First-principles data

Within a learned potential, Pt2Be [Cmcm, #63] is found to have an energy of the lowest competing structure from a structure search relative to this crystal (both relaxed with an MLIP only) of -90 meV/atom.